Computed values

C16H19BrN2O (P-1) / r²SCAN+rVV10 / principal EFG component V_zz at the O site: -14.9 ×10²¹ V/m² / η_Q(O): 0.26 / magnitude of the O quadrupole coupling constant: 9.25 MHz / O NQR frequency ν_NQR (highest line): 2.74 MHz / principal EFG component V_zz at the Br site: 78.2 ×10²¹ V/m² / η_Q(Br): 0.08
La2MgNi3P4 (lanthanum magnesium nickel phosphide) (P-4m2) / r2SCAN meta-GGA / lanthanum 5d density of states at the Fermi energy per eV per lanthanum atom: 0.18 / lanthanum 4f density of states at the Fermi energy per eV per lanthanum atom: 0.070 / nickel 3d density of states at the Fermi energy per eV per nickel atom: 0.45 / phosphorus 3p density of states at the Fermi energy per eV per phosphorus atom: 0.21